Calculated properties

PbMgSe2 [Pmn21] by rev-vdW-DF2 → calculated least direct gap 1.47 eV